Calculated properties

Crystal  Space group  Theory  Remark  Density of states within about 0.2 eV of the Fermi level [states/eV per atom]
InAlPBi  R3m  PBEsol  doubtful  0.030